Simulation summary

Formula  Case  Theory  Remark  Result
gallium arsenide (GaAs)  vacancy–C defect pair (Vac_{As}–C_{As}), charge 0, atom: As with 4 Ga at 2.41 to 2.48 Å, 4.0 Å from the defect  HSE06 ΔSCF on r²SCAN geometries  such values missed their lab check; one k-point can split like atoms by about 0.3 eV  As 3d BE shift vs. pristine crystal 0.16 eV
amorphous mixed oxide of indium, gallium and zinc in the atomic proportions 4:2:3  O atom (of a hydroxyl; neighbours Zn at 2.02 Å (which has 4 O), Zn at 2.05 Å (4 O), In at 2.30 Å (6 O); H at 0.993 Å; 0.99 Å from the defect) at interstitial H (charge +1; as a hydroxyl; nearest metals Zn at 2.3 Å, Zn at 2.4 Å, In at 2.7 Å, In at 2.8 Å and Ga at 2.9 Å), 1 eV broadening, energies calibrated against the measured ZnO peak  LAK with a full core hole on r²SCAN geometries  such values missed their lab check; a learned potential made the glass; the structure isn't a minimum in HSE06; includes a lasting rearrangement of the glass  O K-edge XANES onset energy at σ = 0.25 Mb 533.65 eV; E_centroid (O K-edge XAS, 528–548 eV) 539.36 eV; photon energy at the only peak of the oxygen K-edge X-ray absorption spectrum 538.9 eV
third transition state in the aqueous cleavage of the Ge-O bond of GeCl(OH)2-OGeH3 (a cluster model of GeO2) by HF with H3O⁺  3 further explicit waters, etchant at 1 mol/L, its parts already together, associative path; at this point: Ge-O breaks  B3LYP-D4/C-PCM  -  d(Ge–O) for the bond to the leaving group 2.870 angstrom; imag. freq. (abs. value) 34 1/cm
bare ruthenium(0001)  reaction SiH2(NEt2)2 → SiH(NEt2)2* + H* (SiH2(NEt2)2 = bis(diethylamino)silane) at a full inhibitor layer of (dimethylamino)trimethylsilane (bound by SiMe3(NMe2) → SiC5H14N* + ½ H2; 1.9 per nm²), less one molecule per cell,, 1.57 nm² supercell, gas pressure 10 Pa  transition-state theory on optB88-vdW//r²SCAN+rVV10  not checked against measurements; the inhibitors move aside, over an unknown barrier; with estimated vibrations  Arrhenius activation energy of the reaction from the adsorbed state at 250 °C 0.03 eV; log10[k(250 °C)/s⁻¹] for the adsorbed precursor state reacting 12.8; log10 kr (reverse reaction, kr in s⁻¹) at 250 °C 11.9; log10 of the reactive sticking coefficient at 250 °C 0.0